Computed values

1. monoclinic C₆H₁₂N₂Te₄Sn (C2/c): r2SCAN+rVV10 ΔEf 0.01 eV/atom